compound & system & functional & remark & result \\
\hline
dissociation of Ti(SH)₄⁺ into Ti(SH)₃ and SH⁺ in the gas phase & - & ωB97M-V//ωB97X-D3(BJ) & not checked against measurements; unsure, as CCSD(T) disagrees & dissociation energy at 0 K 4.11 eV \\
amorphous In-Ga oxide (In:Ga = 1:5) & - & r²SCAN & a learned potential made the glass & 2-fold coordinated O fraction 2 %; 3-fold coordinated O fraction 85 %; 4-fold coordinated O fraction 13 % \\
MgCl₂(101̄4) & reaction Mg* + 2 Cl* + 2 CH3CN(g) → Mg vacancy + MgCl2(CH3CN)2(g) at a top Mg atom (originally bonded to 5 Cl), cell area 1.56 nm² & ωB97M-V//r2SCAN+rVV10 & not checked against measurements & net reaction energy per atom removed 1.52 eV \\
wurtzite AlN with Mg on 16.7% of the cation sites and Si on 16.7% of the cation sites & (0001) film at +1% biaxial strain, one quasi-random Al32Mg8Si8N48 cell & r2SCAN+rVV10 & - & density 3.184 g/cm^3; effective polar phonon frequency normal to the c axis 636 1/cm; effective IR-active phonon frequency for E ∥ c 594 1/cm \\
amorphous Al2O3 with 7.2 OH per nm² & H2O adsorbed on a full inhibitor layer of acetic acid (bound by AcOH + OH* → C2H3O2* + H2O; 5.4 per nm²), 1.11 nm² cell & transition-state theory on optB88-vdW//r2SCAN+rVV10 & r2SCAN+rVV10 missed its lab check on layers' densities and losses; one patch of a glass that a learned potential made; the slab has a lower form & Arrhenius parameter E_a of molecular desorption at 250 °C 0.88 eV; decadic logarithm of the molecular desorption rate constant in s⁻¹ at 150 °C 6.8; decadic logarithm of the molecular desorption rate constant in s⁻¹ at 250 °C 8.9; decadic logarithm of the molecular desorption rate constant in s⁻¹ at 350 °C 10.2; decadic logarithm of the molecular desorption rate constant in s⁻¹ at 450 °C 11.2 \\
reaction IrCp(CO)2* + O* → Ir(cyclo[CCHCHCHCH])(CO)2* + OH* on Ir(111) & - & harmonic transition-state theory on RPBE//rev-vdW-DF2 & - & log10 of the forward rate constant in s⁻¹ at 200 °C, per site at unit coverages 1.9; log10 of the forward rate constant in s⁻¹ at 300 °C, per site at unit coverages 4.0; log10 of the forward rate constant in s⁻¹ at 400 °C, per site at unit coverages 5.5; lg(k_rev/s⁻¹) at 300 °C, site-normalised, unit coverages 2.4 \\
amorphous indium zinc oxide with an atomic In:Zn ratio of 1:2 & Zn atom (bonded to 4 O; 2.52 Å from the defect) at interstitial H (charge -1; as a hydroxyl; nearest metals Zn at 2.5 Å, Zn at 2.5 Å, Zn at 2.7 Å, In at 2.9 Å and Zn at 3.1 Å) & LAK on r2SCAN geometries & such values missed their lab check; a learned potential made the glass; it may ionize in a larger cell; metals trap two of the electrons, and in HSE06 such forms are almost never as stable as charge +1; includes a lasting rearrangement of the glass & ⁶⁷Zn NMR quadrupolar coupling parameter C_Q 13.1 MHz \\
gas-phase dissociative ionization e⁻ + AlH2(hmds) → AlH(hmds) + H⁺ + 2 e⁻ & hmds: bis(trimethylsilyl)amido & PBE0-D3(BJ)//ωB97X-D3(BJ) & not checked against measurements & reaction threshold energy from thermochemistry at 0 K 17.03 eV \\